DFT results

NiRh2O4 (I41/amd) was studied in r2SCAN, where its volume equals 10.8 Å³ per atom. The (001) surface of Ba3IrAu (P21/m) was studied in r2SCAN, where its surface energy equals 0.33 J/m².